DFT results

1. Lu2NiSn6 (space group Cmmm, orthorhombic), after r2SCAN structural relaxation, unit cell with a < c < b: DFT-HSE06 Fermi velocity averaged over the Fermi surface 9.68 ×10⁵ m/s
2. TiSb2 (space group I4/mcm), r2SCAN structure: LAK Fermi velocity averaged over the Fermi surface 3.90 ×10⁵ m/s
3. Zr6CuBi2 (space group P-62m, hexagonal), r²SCAN geometry: DFT-HSE06 Fermi velocity averaged over the Fermi surface 3.69 ×10⁵ m/s
4. Sc2Ir5SiB2 (space group P4/mbm, tetragonal), r²SCAN geometry: r2SCAN with spin–orbit coupling Fermi velocity averaged over the Fermi surface 4.60 ×10⁵ m/s